HfO₂:Y (Pca2₁, 6.25% cation-site substitution, 1.56% of O sites vacant for charge balance), (001) film at +3% biaxial strain, one quasi-random Hf30Y2O63 cell by r2SCAN+rVV10 → ECN of Y 6.3, mean interatomic distance from Y to its bonded neighbors 2.282 Å, ECN of Hf 6.4, mean interatomic distance from Hf to its bonded neighbors 2.140 Å, ECN of O 3.2, mean interatomic distance from O to its bonded neighbors 2.146 Å
clean (100) face of TiN versus amorphous Si₃N₄ carrying 4.3 NH₂ and 4.3 NH groups per square nanometer, initial uptake of RuO4 after the inhibitor benzotriazole (100 Pa; a full layer wherever it stays), precursor at 10 Pa by transition-state theory on r2SCAN+rVV10 (no better than guessing on published processes) (remark: this method missed its lab check on sticking probabilities; first steps on ideal surfaces, not a film's selectivity; one patch of a glass that a learned potential made; the slab has a lower form; this approach missed its lab check on selectivity; uptake on Si3N4 may be too low; uptake on TiN(100) is rough) → log₁₀ of the uptake selectivity ratio, TiN(100) over Si₃N₄, at 150 °C 3.1, log₁₀ of the uptake selectivity ratio, TiN(100) over Si₃N₄, at 250 °C 2.3, log₁₀ of the uptake selectivity ratio, TiN(100) over Si₃N₄, at 350 °C 1.5
Si0.5Ge0.5(100)-(2×1), with one H on each dimer atom, then modified (H replaced by Cl: 6.5 per nm²), recoil ejection of Cl from the surface, kick along the outward normal to the Cl atom, which has 1 Cl-Ge bond to the surface and is outermost, 1.22 nm² cell at 0 K, one trajectory after a recoil of 4.014 eV by r2SCAN molecular dynamics → magnetisation integrated within the Cl's atomic spheres at t = 13.19 fs 0.00 Bohr magnetons, magnetisation integrated within the Cl's atomic spheres at t = 25.17 fs 0.00 Bohr magnetons, magnetisation integrated within the Cl's atomic spheres at t = 43.24 fs 0.00 Bohr magnetons, magnetisation integrated within the Cl's atomic spheres at t = 66.26 fs 0.44 Bohr magnetons, magnetisation integrated within the Cl's atomic spheres at t = 94.08 fs 0.50 Bohr magnetons
diamond-cubic Ge [Fd-3m, No. 227], F-Al pair (Fᵢ–Al_Ge), at the measured lattice, charge -2, atom: Ge with 3 Ge at 2.41 to 2.47 Å, 1 Al at 2.45 Å and 1 F at 2.81 Å, 2.4 Å from the defect by PBEsol ΔSCF on r2SCAN geometries (remark: such values missed their lab check; one k-point can split like atoms by about 0.3 eV) → ΔE_B(Ge 2p) relative to the perfect crystal -0.90 eV
aqueous [Ni(SO4)(H2O)5], octahedral, triplet, ligand bound by 1 sulfuryl O; ligand, in any protonation state: sulfate by B3LYP-D4/C-PCM with no outer waters → harmonic frequency of the highest-energy normal mode 3825 1/cm
surface reaction Rh(CH₂CHCH₂)₃* → Rh(CH₂CHCH₂)₂(CH₂CCH₂)* + H* on the Si-terminated MnP-type RhSi(011) surface (axes b < a < c) by optB88-vdW//rev-vdW-DF2 (remark: the same calculation in rev-vdW-DF2 missed its lab check) → transition-state energy relative to the adsorbed reactant 0.93 eV, apparent activation barrier, referenced to the gas-phase reactant -0.49 eV
2×1-reconstructed (100) face of silicon with one hydrogen atom chemisorbed on every dimer atom, band of the skeletal bend at N bonded to two C and Hf (mixed with the skeletal bend at Hf bonded to three N and Si; the higher in wavenumber of 2 such; 2 modes per cell) at the reacting site after the step Si-H* + Hf(NEtMe)4 → Si-Hf(NEtMe)3* + HNEtMe, 1.2 nm² cell by r2SCAN+rVV10 (remark: the product may have lower forms) → intensity-weighted band centre (harmonic) 428 1/cm, ν̃_harm with H replaced by ²H 382 1/cm
4H-SiC(11-20) with an overlayer of SiO₂, O atom (bonded to 2 Si at 1.62 to 1.64 Å with an angle of 132°; 4.3 Å from the defect's centre; 5.4 Å into the amorphous SiO2 from the interface) at an O vacancy (charge +2; 4.0 Å into the amorphous SiO2 from the interface) in a stack by HSE06 ΔSCF (remark: atoms' shifts narrowly missed their lab check; one small model of the interface; not converged with the cell's size) → ΔE_B(O 1s) relative to the same atom in the defect-free system 1.12 eV
freestanding (100)-oriented antipolar Pbca Hf₀.₅Zr₀.₅O₂ thin film with a thickness of 6 cation layers, indexed on a 10.0 × 5.2 × 5.1 Å cell, Hf and Zr in alternate planes, with 3 H2O taken up on each face per 27 Å² cell by r2SCAN+rVV10 (remark: not checked against measurements; some molecules are loosely bound and turn easily; sensitive to the arrangement of H) → Δd_1,2/d_bulk (cation layers counted from the higher-vacuum-level face) -0.2 %, Δd_2,3/d_bulk (cation layers counted from the higher-vacuum-level face) -0.1 %, Δd_3,4/d_bulk (cation layers counted from the higher-vacuum-level face) 0.1 %, Δd_4,5/d_bulk (cation layers counted from the higher-vacuum-level face) -0.1 %, Δd_5,6/d_bulk (cation layers counted from the higher-vacuum-level face) -0.4 %
Al-doped anatase TiO₂ with 2 Al substituting for Ti and 1 oxygen vacancy per 8 formula units, lowest arrangement found, (101) film at 0% biaxial strain, space group P-1 by r2SCAN+rVV10 (remark: not checked against measurements; the anatase cell is partly reconstructed; for one orientation of the dopants) → ECoN(Ti) 5.4, greatest distance of any Ti atom from its ideal site 0.50 Å, greatest distance of any O atom from its ideal site 1.28 Å
gas-phase reaction e + TaOI₂ → TaI₂ + O⁺ + 2e by B2GP-PLYP-D3(BJ)//ωB97X-D3(BJ) (remark: not checked against measurements; a ground state's spin is unsure) → thermodynamic threshold energy at 0 K 21.98 eV
LaOs2 [P63/mmc], r2SCAN structure by r2SCAN + Boltzmann transport with a constant mean free path (remark: not checked against measurements) → transverse ordinary magnetoresistance Δρ/ρ_0 (three-axis mean, B × mean free path = 100 T·nm) 2.5 %, transverse ordinary magnetoresistance Δρ/ρ_0 (three-axis mean, B × mean free path = 1000 T·nm) 55 %, three-axis-averaged longitudinal orbital magnetoresistance at Bλ = 100 T·nm 0.86 %, three-axis-averaged longitudinal orbital magnetoresistance at Bλ = 1000 T·nm 12 %
wurtzite Al0.67Sc0.33N with Lu on 8.33% of the cation sites, stress-free, one quasi-random Al28Sc16Lu4N48 cell, uniform polarization reversal through the layered hexagonal structure by HSE06 on r2SCAN+rVV10 geometries (remark: not checked against measurements) → ΔE_sw (switching barrier) 75.0 meV per formula unit
low-density amorphous InGaZnO₄ (5.53 g/cm³), In atom (neighbours O at 2.06, 2.09, 2.28, 2.37 and 2.39 Å; H at 1.91 Å; nearest metal Zn at 3.15 Å; 1.91 Å from the defect) at an O vacancy holding one H (charge +1; as H on metal; the missing O was bonded to 2 In and 1 Zn; nearest metals In at 2.1 Å, In at 2.1 Å, Zn at 2.7 Å, Zn at 3.6 Å and Zn at 3.6 Å) by HSE06 on r2SCAN geometries (remark: such values missed their lab check, which had only other elements; a learned potential made the glass; the sign means little, as η is near 1) → ¹¹⁵In quadrupolar coupling constant C_Q -249 MHz, EFG asymmetry parameter η 1
reaction Ru(C6H6)(chd)* → Ru(cyclo[CH2CHCHCHCHCH])(C6H6)* + H* on Ru(0001) precovered with 7.5 O per nm², 1.59 nm² cell, chd: 1,3-cyclohexadiene by harmonic transition-state theory on optB88-vdW//rev-vdW-DF2 (remark: the same calculation in rev-vdW-DF2 missed its lab check on clean surfaces' barriers; may be too fast, as any rise to the separated fragments isn't counted) → log10 k_f(200 °C) in s⁻¹ 2.3, log10 k_f(300 °C) in s⁻¹ 4.2, log10 k_f(400 °C) in s⁻¹ 5.5
monoclinic HfO₂, Lu-on-Hf substitution (Lu_Hf), net spin 2 μB at charge +1 and 1 μB at charge 0 by DD-r2SCAN (remark: the same atoms are lower as another defect; such values missed their lab check) → effective mode energy in charge state +1, one-dimensional +1/0 configuration coordinate 26 meV, energy released on relaxing charge state 0 from the equilibrium geometry of charge state +1 to its own 1.16 eV, Huang–Rhys factor S for relaxation in charge state 0 from the geometry of charge state +1 34, effective mode energy in charge state 0, one-dimensional +1/0 configuration coordinate 29 meV, full width at half maximum of the emission band at 0 K for electron capture at charge +1 0.47 eV
wurtzite GaN with La on 8.33% of the cation sites, (0001) film at 0% biaxial strain, one quasi-random Ga44La4N48 cell by r2SCAN+rVV10 (remark: not checked against measurements) → static relative permittivity ε_r normal to c at constant strain 11.13, c-axis static dielectric constant, strain-clamped 12.43
gas-phase reaction Si(OCH3)3(CH2CH2CH3) + SiH3NHSiH3 → Si(OCH3)2(N(SiH3)2)(CH2CH2CH3) + CH3OH, second reactant: a molecular model of an imide bridge; surface modeled: silicon nitride by r2SCAN-D4//ωB97X-D3(BJ) (remark: not checked against measurements) → activation enthalpy ΔH‡ at 298 K for the singlet pathway from isolated reactants 119.0 kJ/mol
a-Ru₅₀Ti₅₀, without spin by RPBE on rescaled r2SCAN cells (remark: not checked against measurements; a learned potential made the glass) → mass per unit volume 7.88 g/cm3
a shorted capacitor of tetragonal (P4mm) KNbO3 (001) between Al(001) electrodes, 16 cation planes thick, ending in NbO2 below and KO above, fcc Al strained to fit the film, abrupt single-domain model by r2SCAN+rVV10 (remark: not checked against measurements) → algebraically smaller principal strain of the electrode made commensurate with the film (compression negative) -0.4 %, maximum principal strain of the electrode matched to the film (tensile positive) -0.4 %
first transition state for cleavage of the Si-N bond in the silicon nitride cluster model Si(OH)₃-NHSiH₃ by aqueous OH⁻, 3 further explicit waters, etchant at 1 mol/L, associative path; at this point: Si-O forms by ωB97M-V/SMD//B3LYP-D4 → Si(central)–N(leaving) Wiberg index 0.76, q_IAO(central Si) 1.86 e, net atomic charge of the leaving N from IAO population analysis -1.20 e, Wiberg bond index of the forming Si–O bond 0.18
gaseous Ir(Me-amd)(CO), name: carbonyl(N,N'-dimethylacetamidinato)iridium by B2GP-PLYP-D3(BJ)//ωB97X-D3(BJ) (remark: not checked against measurements) → IE_v 7.28 eV, IE_ad 6.85 eV, vertical electron affinity 0.77 eV, AEA (anion rearranges) 1.33 eV, vertical detachment energy of the rearranged anion 2.91 eV
interstitial hydrogen at the coincidence boundary between RuAl(110) and the Ta-terminated (0001) surface of WC-type TaN, one solute atom per 1.51 nm², matched at 6:10 surface cells, rotated by 24.7°, TaN strained by 1.6% and -0.5% by r2SCAN (remark: this method missed its lab check; an idealized interface, with no sites tried inside the TaN; its electronic state is unsure; the host has moments that may be an artifact; the conductor would break within itself first) → Rice-Wang embrittlement energy per solute atom, signed negative for embrittlers and positive for cohesion enhancers, solute ending up on the TaN fracture surface -1.40 eV, W_sep(segregated) − W_sep(clean) per unit area, solute on the TaN fracture surface -0.15 J m-2
aqueous-phase [Ga(C₅HF₆O₂)(H₂O)₄]2+, octahedral, singlet, ligand bound by 2 carbonyl O; ligand, in any protonation state: hexafluoroacetylacetonate by ωB97M-V/SMD//B3LYP-D4 with no outer waters → E(HOMO) -10.233 eV, E_LUMO (possibly a diffuse state) -0.945 eV, implicit solvation energy -982.8 kJ/mol, dipole moment in the center-of-mass frame 27.10 D